First-principles data

NaEuPt2P2 (space group P63/mmc) was studied in DFT (r2SCAN), where its hyperbolic window width equals 0.50 eV and its average interband ε₂ between 800 and 2500 nm equals 24.
Hg2(H2S)(SH) (space group P1) was studied in r²SCAN+rVV10, where its calculated E_g equals 0.0 eV.
Within DFT (r2SCAN), cubic Sr3Ir4Ge4 (space group I-43m, no. 217) is found to have an unsigned quadrupole coupling constant (QCC) of Ge of 53.7 MHz and a highest NQR transition frequency for Ge of 8.95 MHz.
triclinic C18H14FNO3S (space group P-1, no. 2) was studied in r²SCAN+rVV10, where its VB1–VB2 splitting equals 0.01 eV.
SrPtCl6 (space group R-3m) was studied in r²SCAN+rVV10, where its formation energy per atom equals -1.5 eV per atom.
monoclinic CaPtH2F8 (space group C2/m, no. 12) was studied in r²SCAN+rVV10 shifted to the HSE06 gap, where its refractive index n (λ → ∞) equals 1.54, its optical dielectric constant equals 2.37, its RI at 589 nm equals 1.55, its birefringence in the long-wavelength limit equals 0.102, its birefringence Δn at 589 nm equals 0.106 and its V_d equals 53.
triclinic Hg2TaV2S6 (space group P-1, no. 2) was studied in r²SCAN+rVV10, where its avg. Bader charge (Hg) equals 0.21 e, its avg. Bader charge (Ta) equals 2.13 e, its avg. Bader charge (V) equals 1.52 e and its avg. Bader charge (S) equals -0.93 e.
Within r²SCAN+U+rVV10, tetragonal Cs2TlMn2Cl7 (space group I4/mmm, no. 139) is found to have an electron mass m* in the basal (ab) plane of 3.2 m_0 and an effective mass of electrons along the crystallographic c axis of 22 m_0.
CrFe4 (space group Fmmm) was studied in DFT (r2SCAN), where its d ln μ/d ln V of the magnetic moment μ equals 0.98 and its bulk modulus under hydrostatic loading equals 180 GPa.
monoclinic YTe2 (space group C2/m, no. 12) was studied in r²SCAN+rVV10, where its DOS(E_F) equals 0.10 per eV per atom.
ZrMn2Si2 (space group I4/mmm) was studied in DFT (r2SCAN), where its ω_p equals 4.18 eV, its root-mean-square Fermi velocity equals 4.76 ×10⁵ m/s, its ρλ equals 14.7 ×10⁻¹⁶ Ω m², its lowest free-carrier plasma energy equals 3.77 eV, its largest principal plasma frequency equals 4.88 eV and its resistivity–mean free path product along the best axis equals 12.1 ×10⁻¹⁶ Ω m².
Within hybrid DFT (HSE06), triclinic InPSe2S2 (space group P1, no. 1) is found to have a calculated E_g of 2.9 eV.